First-principles data

compound; space group; case; functional; calculated density [g/cm³]; atomisation energy per atom [eV/atom]
Ra4Pa2O9; P63/m; no spin; r2SCAN meta-GGA; 7.85; 6.25